Computed values

Ba3Au4Sn2 (C2/m) | DFT (r2SCAN) | number of 5p electrons per barium atom in filled states: 6.0 | Ba 5p-band center vs. E_F (occupied states): -13.70 eV | number of 5d electrons per gold atom in filled states: 9.8 | Au 5d-band center vs. E_F (occupied states): -4.31 eV | number of 5s electrons per tin atom in filled states: 1.7 | Sn 5s-band center vs. E_F (occupied states): -7.01 eV
Pd2 Sn9 Sr3 (Immm, #71) | DFT (r2SCAN) | calculated band-gap energy (incl. SOC): 0.00 eV
C12H8Cl2N2 (P21/c, #14) | r2SCAN+rVV10 | valence-band separation E_v1 − E_v2: 0.00 eV
In4 Pd1 Y1 (Cmcm, #63) | DFT (r2SCAN) | imaginary part of the interband dielectric function at 0.5 eV: 74 | imaginary part of the interband dielectric function at 0.75 eV: 50 | imaginary part of the interband dielectric function at 1 eV: 39 | imaginary part of the interband dielectric function at 1.25 eV: 36 | imaginary part of the interband dielectric function at 1.5 eV: 39 | imaginary part of the interband dielectric function at 2 eV: 30
Ba3 In1 Ir1 (P21/c, #14) | DFT (r2SCAN) | enthalpy of formation: -0.34 eV per atom
Ga1 Te1 (C2/m, #12) | r2SCAN+rVV10 shifted to the HSE06 gap | refractive index n (λ → ∞): 2.97 | high-frequency dielectric constant: 8.82 | n at 589 nm: 3.45 | long-wavelength Δn: 0.242 | Δn at 589 nm: 0.245 | optical absorption edge at 1 μm⁻¹ (direct transitions only): 1.40 eV [observed: Ga1 Te1 (monoclinic, C2/m): electronic permittivity 6.97 (in the basal plane)]
Ca1 Rh4 Sb12 (Im-3, #204) | DFT (r2SCAN) | mean Ca Bader volume: 15.8 Å3 | mean Rh Bader volume: 19.6 Å3 | mean Sb Bader volume: 26.6 Å3
Co2 La3 Y1 (C2/m, #12) | DFT (r2SCAN) | magnetic moment per atom: 0.06 μB per atom